When MgZn$_{2}$Te$_{3}$ in Cm, No. 8 (uniaxial [100] strain of +3%, laterally clamped) is calculated with PBEsol+D3(BJ), the calculated band gap is 1.09 eV.

We ran DFT (PBE) on VMnZnAl$_{9}$ in P$\bar{6}$m2, No. 187 and found that its calculated band gap is 0.00 eV.

When HfZr2N3 in Immm (-1% biaxial strain in the (100) plane) is calculated with DFT (r2SCAN), the calculated band gap is 0.00 eV.

When lithium hexafluoroaurate in R$\bar{3}$, No. 148 ((0001) in-plane biaxial strain of +1.6%) is calculated with DFT (r2SCAN), the calculated band gap is 2.64 eV.